DFT results

crystal & system & functional & N effective coordination number & mean bond length at N sites [Å] \\
\hline
Mg+Ti co-substituted rocksalt GaN (cation-site fractions: 12.5% Mg, 12.5% Ti) & stress-free, Ga₃₆Mg₆Ti₆N₄₈ SQS supercell, one configuration & r²SCAN+rVV10 & 5.9 & 2.109 \\